First-principles data

clean 2×1-reconstructed Si(001) surface with one Ga atom at the nearest like surface site to which the reaction site is not bonded, reaction SiH4(g) → SiH3* + H* (dissociative adsorption) at the two atoms of one dimer (bare Si and bare Si), 2.36 nm² simulation cell; RPBE//r2SCAN+rVV10 (remark: r2SCAN+rVV10 missed its lab check on barriers); activation energy from the adsorbed state 0.20 eV; transition-state energy relative to the separated reactants 0.35 eV; barrier for the reverse reaction 2.06 eV; effective energy barrier (largest climb from any state to any later state on the path) 0.35 eV
otherwise hydrogen-terminated silicon (001)-(2×1) with one germanium atom just below the adsorption site, reaction Cl* + H* → HCl(g) (recombinative desorption) at the two atoms of one dimer (Si-Cl and Si-H), 2.36 nm² simulation cell; r2SCAN+rVV10 (remark: this method missed its lab check on barriers; no saddle was found); reaction barrier 3.07 eV
amorphous Al2O3 with 7.2 OH per 100 Å² of surface, reaction O-H* + Mo(NtBu)2(NMe2)2 → O-Mo(NtBu)2(NMe2)* + HNMe2 (Mo(NtBu)2(NMe2)2 = bis(tert-butylimido)bis(dimethylamido)molybdenum) at a full inhibitor layer of butylphosphonic acid (bound by BuPO3H2 + OH* → PC4H10O3* + H2O; 5.4 per nm²), 1.11 nm² periodic slab model; optB88-vdW//r2SCAN+rVV10 (remark: not checked against measurements; crowded by its periodic images; from a constrained structure, not a true saddle; one patch of a glass that a learned potential made; the reference layer relaxed to a lower form; the slab has a lower form); activation barrier from the adsorbed state 18.98 eV
H-covered Si(110) surface, apart from the reacting sites, reaction GeH4(g) → GeH3* + H* (dissociative adsorption) at two top atoms that surface each other across a trough (bare Si and bare Si), 1.25 nm² simulation cell; r2SCAN+rVV10 (remark: this method missed its lab check on barriers; a barrierless path may exist; the saddle may be that of another motion); activation energy from the adsorbed state 0.02 eV; transition-state energy relative to the separated reactants -0.08 eV; barrier for the reverse reaction 2.41 eV; effective energy barrier (largest climb from any state to any later state on the path) 0.02 eV
clean (11-20) surface of GaN, reaction Si (adatom) + Ga (top layer) → Si (top layer) + Ga (adatom) (an adatom's exchange into the top layer), 1.14 nm² simulation cell; HSE06-D3(BJ)//r2SCAN+rVV10 (remark: not checked against measurements; its electronic state is in doubt); reaction barrier 0.91 eV; barrier for the reverse reaction 3.11 eV
hydroxyl-covered (0001) face of hexagonal La2O3 with an areal density of 10.0 OH nm⁻², reaction O-H* + MoO2Cl2 → O-MoO2Cl* + HCl (first ligand exchange), 1.20 nm² simulation cell; HSE06-D3(BJ)//r2SCAN+rVV10 (remark: r2SCAN+rVV10 missed its lab check on barriers; a higher saddle may lie on the way; a lower path may exist; the saddle covers only a later part of the step; the saddle may be that of another motion); barrier height with respect to the start of the path 1.49 eV; transition-state energy relative to the separated reactants -1.98 eV; reverse barrier from an intermediate 0.03 eV; effective energy barrier including the desorption step (largest climb from any state to any later state) 1.83 eV
β-Si3N4(0001) with 6.0 NH2 and 6.0 NH per nm², etch step (*N)2(*NH)Si(NH2) + HF(g) + NH3(g) → (*N)2SiF(NH2)···*NH2 + NH3(g) (HF adding across the Si-N back bond (to *NH), with NH3 as the proton's relay), 1.50 nm² cell; ωB97M-V//r2SCAN+rVV10 (remark: r2SCAN+rVV10 missed its lab check on barriers; a lower path may exist); activation energy from the adsorbed state 1.61 eV; transition-state energy relative to the separated reactants 0.50 eV; reverse barrier from an intermediate 0.89 eV; overall activation barrier including product desorption (maximum energy increase from any state to a subsequent one) 1.61 eV
amorphous La2Si2O7, reaction Si-O + H2O → Si-OH + H-O of one molecule with one Si-O bond, at one 1.61 Å bond picked for a low transition state, with the attacked Si bonded to 4 O, and the leaving O to 1 Si and 2 La at angles of 115° and 144° to the bond; PBE0-D3(BJ) on r2SCAN+rVV10 geometries (remark: barely checked against measurements; a learned potential made the glass; other bonds change too; probably about 0.2 eV too low, to judge by coupled cluster on molecules; the search is unsure in glasses with a metal; the highest of 2 saddles; includes the molecule's move from another atom, where it may react more easily; the attacked bond doesn't fully break); activation barrier ΔE‡ referenced to the molecule's most stable precursor state at the bond 0.55 eV
hydroxylated ZrO2 (monoclinic) (-111), 4.5 bridging OH/nm^2, reaction O-Zr(NMe2)3* + O3 → O-Zr(NMe2)2(NMeCH2-OOOH)* (oxidant's insertion; following O-H* + Zr(NMe2)4 → O-Zr(NMe2)3* + HNMe2; the grafted Zr is bonded to two O of the surface), 1.33 nm² simulation cell; RPBE//r2SCAN+rVV10 (remark: not checked against measurements; a higher saddle may lie on the way; a lower path may exist; an electron probably moves on adsorption; one determinant describes ozone poorly; the surface has already gained unpaired spins); activation energy from the adsorbed state 0.51 eV
Pt(111), with a quarter layer of O in fcc hollows (2×2), reaction RuCp2 → Ru(C5H5)* + C5H5* (dissociative adsorption), 1.07 nm² simulation cell; r2SCAN+rVV10 (remark: this method missed its lab check on barriers; a lower path may exist; its electronic state is in doubt); activation energy from the adsorbed state 0.55 eV; transition-state energy relative to the separated reactants -0.36 eV; barrier for the reverse reaction 0.39 eV; effective energy barrier (largest climb from any state to any later state on the path) 0.55 eV
amorphous SiO2 with 4.1 OH per 100 Å² of surface, reaction BuPO3H2 → O2P(OH)Bu* + H* (by O-H scission, opening one of the surface's Si-O bonds; BuPO3H2 = butylphosphonic acid), 1.45 nm² periodic slab model; HSE06-D3(BJ)//r2SCAN+rVV10 (remark: r2SCAN+rVV10 missed its lab check on barriers; an unconfirmed saddle; one patch of a glass that a learned potential made; the slab has a lower form); activation barrier from the adsorbed state 0.46 eV; transition-state energy relative to the separated reactants -1.24 eV
vitreous As2Se3, reaction As-Se + H2O → As-OH + H-Se of one molecule with one As-Se bond, one bond selected for low ETS, r = 2.52 Å, CN(attacked As) = 3 Se, CN(leaving Se) = 2 As, θ(As–Se–As) = 87°; r2SCAN on r2SCAN+rVV10 geometries (remark: barely checked against measurements; a learned potential made the glass; probably about 0.2 eV too low, to judge by coupled cluster on molecules); activation barrier ΔE‡ referenced to the molecule's most stable precursor state at the bond 0.64 eV
bare Ge(100), with buckled dimers (p(2×2)), reaction MoO2Cl2 → MoO2Cl* + Cl* (dissociative adsorption), 1.28 nm² cell; RPBE//r2SCAN+rVV10 (remark: r2SCAN+rVV10 missed its lab check on barriers); activation energy from the adsorbed state 0.36 eV; transition-state energy relative to the separated reactants 0.05 eV; barrier for the reverse reaction 0.75 eV
bare (110) face of tungsten, reaction [C2H3O2]* + Mo(C6H6)2 → [C2H3O2]Mo(C6H6)* + C6H6 at a full inhibitor layer of acetic acid (bound by AcOH → C2H3O2* + ½ H2; 7.4 per nm²), less one molecule per cell,, 1.48 nm² periodic slab model; optB88-vdW//r2SCAN+rVV10 (remark: not checked against measurements; a lower path may exist; from a constrained structure, not a true saddle; the top may be a constrained point on the way into the layer; the true top may be higher); activation barrier from the adsorbed state 3.14 eV
bare (110) face of molybdenum, reaction Hf(MeCp)2Me(OMe) → Hf(MeCp)2Me* + OMe* (Hf(MeCp)2Me(OMe) = methoxo(methyl)bis(methylcyclopentadienyl)hafnium), 1.12 nm² periodic slab model; rev-vdW-DF2//r2SCAN+rVV10 (remark: r2SCAN+rVV10 missed its lab check on barriers; a higher saddle may lie on the way; crowded by its periodic images; the adsorbed molecule has a nearly broken bond); activation barrier from the adsorbed state 0.66 eV
NiCl2(10-14), ligand transfer Cl* + HCOOH → HCOO* + HCl, which hands HCOO to a top Ni atom (originally bonded to 5 Cl), 1.44 nm² cell; ωB97M-V//r2SCAN+rVV10 (remark: r2SCAN+rVV10 missed its lab check on barriers; a lower path may exist); activation energy from the adsorbed state 1.08 eV; transition-state energy relative to the separated reactants 0.11 eV; ETS − E_products(ads) 0.05 eV; overall activation barrier including product desorption (maximum energy increase from any state to a subsequent one) 1.32 eV